First-principles data

the study of doping limits (r2SCAN+rVV10, against HSE06's band edges) run on Ag2HgSe2 (P2_1/c) finished: CBM energy minus n-type Fermi-level pinning energy = -0.18 eV
DFT-r2SCAN run on YVO4 (I41/amd) finished: shear modulus = 53 GPa, Young modulus = 141 GPa; vs experimental value: Young's modulus = 133 GPa
HSEsol run on In31AsSe32S16 (Cm) finished: calculated band gap with SOC = 1.89 eV, ρ = 4.23 g/cm3, energy relative to the most stable decomposition products = 66 meV atom⁻¹
DFT-r2SCAN run on SrRh6B4 (P6/mmm) finished: shear modulus = 93 GPa, Young modulus = 241 GPa
HSEsol run on MgCd3Zn8Te12 (P1) finished: calculated band gap with SOC = 1.76 eV, ρ = 5.62 g/cm3, energy relative to the most stable decomposition products = 7 meV atom⁻¹
r2SCAN+DMFT at 600 K with a fixed double counting, paramagnetic, from the conductivity under 0.5 eV run on Fe3CoAl4 (P4/mmm), double counting: fixed, kelvin: 600, wavelength: 633 finished: DMFT plasma frequency from the optical conductivity below 0.5 eV = 3.99 eV
DFT-PBEsol run on AlSiCN (P3m1) finished: calculated direct gap Eg^dir = 4.09 eV
DFT-r2SCAN run on CaMgSi2As4 (I-4) finished: formation enthalpy = -0.5 eV/atom